Formula	Symmetry	System	Method	Remark	Result
trigonal BiF₃ (0001) surface	-	7.2 Å film	DFT (LDA)	doubtful: it includes the strain energy of another functional's geometry	γ_surf 0.57 J m-2
monoclinic Nb₅PdSe₈	Pm	middle pair	HISS	-	average DOS within approximately ±0.4 eV of the Fermi level 0.262 states/eV per atom
LaHCl2	P63/mmc	neutral La vacancy, 32-atom cell, from the pure elements	r2SCAN+D3(BJ)-ATM	-	formation enthalpy 8.89 eV
Cu₂InMg	-	slab model of the (110) surface, about 11 Å thick	BEEF-vdW	-	electron work function 4.31 eV